First-principles data

Task: estimate the PET-MAD-S 1.6 (machine-learned potential) result for ZrHfGeN (R3m).
Answer: lowest zone-center optical phonon frequency (negative if imaginary) 120.9 cm^-1

Task: estimate the PET-OMAD-S+D3(BJ) (machine-learned potential) result for CsKTe (F-43m).
Answer: lowest zone-center optical phonon frequency (negative if imaginary) 84.18 cm^-1

Q: What does PET-OMat-S (machine-learned potential) give for Mn2NiCo (Pmm2)?
A: The lowest zone-center optical phonon frequency (negative if imaginary) is 138.8 cm^-1.

Task: estimate the PET-MAD-S 1.6 (machine-learned potential) result for MoW (Cmmm) (on the lattice of TiW).
Answer: lowest zone-center optical phonon frequency (negative if imaginary) 123.6 cm^-1

Q: What does DFT (r2SCAN) give for dhcp Al (P63/mmc) (at 3 GPa)?
A: The lowest zone-center optical phonon frequency (negative if imaginary) is 106.1 cm^-1.

Q: What does rev-vdW-DF2 give for YAl2N3 (Immm) (on the lattice of YSc2N3)?
A: The lowest zone-center optical phonon frequency (negative if imaginary) is -320.8 cm^-1.

Q: What does MACE-MPA-0 (machine-learned potential) give for SrSnO3 (Pm-3m) (at 20 GPa)?
A: The lowest zone-center optical phonon frequency (negative if imaginary) is 108.9 cm^-1.

Q: What does PET-OMAD-S (machine-learned potential) give for Cs2Cd2Cl3I3 (P-4m2)?
A: The lowest zone-center optical phonon frequency (negative if imaginary) is -57.23 cm^-1.

Task: estimate the DFT (r2SCAN) result for γ''-FeN (+1.5% biaxial strain in the (001) plane).
Answer: lowest zone-center optical phonon frequency (negative if imaginary) 643.6 cm^-1

Q: What does DFT-PBE give for ordered Ge0.5Si0.5O2 (Cmmm) (-0.75% biaxial strain in the (001) plane)?
A: The lowest zone-center optical phonon frequency (negative if imaginary) is 177.9 cm^-1.

Q: What does DFT (LDA) give for LiScO2 (P63/mmc)?
A: The lowest zone-center optical phonon frequency (negative if imaginary) is -134.3 cm^-1 and the average high-frequency dielectric constant is 3.786.

Q: What does rVV10 give for CaSe2 (I4/mmm) (+2% uniaxial strain along [001])?
A: The lowest zone-center optical phonon frequency (negative if imaginary) is 24.62 cm^-1.

Q: What does PET-OMat-S+D3(BJ) (machine-learned potential) give for In2Ga2Se3Te (P3m1)?
A: The lowest zone-center optical phonon frequency (negative if imaginary) is 17.07 cm^-1.

Task: estimate the PET-OMat-S (machine-learned potential) result for Mn3Co6In2Sb (P-3m1).
Answer: lowest zone-center optical phonon frequency (negative if imaginary) 78.91 cm^-1

Task: estimate the DFT-PBE result for InGa3Al2N6 (P-4m2) (-1.5% biaxial strain in the (110) plane).
Answer: lowest zone-center optical phonon frequency (negative if imaginary) 92.30 cm^-1

Task: estimate the PBE+D3 result for Li3Mg (Fm-3m) (remark: doubtful).
Answer: lowest zone-center optical phonon frequency (negative if imaginary) 116.2 cm^-1

Task: estimate the rev-vdW-DF2 result for PbRuN2 (R3m).
Answer: lowest zone-center optical phonon frequency (negative if imaginary) 46.24 cm^-1

Task: estimate the PET-OMat-S (machine-learned potential) result for Ag2CuSn (P21/m).
Answer: lowest zone-center optical phonon frequency (negative if imaginary) 59.01 cm^-1

Task: estimate the PBE+D3(BJ) result for FeS (P4/nmm) (+0.8% biaxial strain in the (001) plane).
Answer: lowest zone-center optical phonon frequency (negative if imaginary) 252.3 cm^-1

Task: estimate the CHGNet 0.3.0 (machine-learned potential) result for zinc-blende InP (F-43m) (-1.5% biaxial strain in the (001) plane).
Answer: lowest zone-center optical phonon frequency (negative if imaginary) 176.3 cm^-1

Task: estimate the DFT-PBE result for Cd2SeTe (P3m1).
Answer: lowest zone-center optical phonon frequency (negative if imaginary) 31.19 cm^-1

Q: What does PET-OMAD-S (machine-learned potential) give for wurtzite InAs (P63mc)?
A: The lowest zone-center optical phonon frequency (negative if imaginary) is 40.25 cm^-1.

Q: What does MACE-MPA-0 (machine-learned potential) give for Zr3VTi4Si8 (Pmm2)?
A: The lowest zone-center optical phonon frequency (negative if imaginary) is -80.76 cm^-1.

Task: estimate the DFT-PBE result for YInN2 (R-3m).
Answer: lowest zone-center optical phonon frequency (negative if imaginary) 102.7 cm^-1